| Compound | Space group | Method | Minimum optical phonon frequency ω_min at the Γ point (imaginary modes negative) [1/cm] |
|---|---|---|---|
| CaNi₂InZn₂ | P3̄m1 | DFT-LDA | 101.3 |